First-principles data

Formula, Space group, System, Theory, Remark, Result
Al2GaInN4, P-42m, (001)-plane biaxial strain: +2%, PBEsol, -, strain-induced change in total energy 6.301 meV atom⁻¹; mean in-plane normal stress in the tension-positive convention 4.224 GPa
Ta3Nb4, I4/mmm, +0.75% biaxial strain in the (110) plane, HSEsol, -, calculated Eg 0.00 eV
MoV4, R-3m, pressurized to 16 GPa, AM05, -, N(E) within ~0.2 eV of EF 1.218 states/eV per atom
Al4InSb2P3, Cm, -, r²SCAN, doubtful, hole eff. mass (directional harmonic avg.) 0.367 m0
Al3AgTi2, R-3m, -, SevenNet-0 (machine-learned potential), -, volume 16.6 Å3/atom
MgCdZn2Se4, R3m, on the lattice of MgCdZn2S4, r²SCAN, -, nearest-neighbor distance averaged over all atoms 2.385 angstrom; average of the 4 shortest interatomic distances from the Se site 2.420 angstrom
ScAlN2, P3m1, at 5 GPa, PBEsol, -, volume 11.9 Å3/atom
GaZn3Ca, I4mm, at the lattice parameters of SrZn3Ga, r²SCAN-L, -, calculated Eg 0.00 eV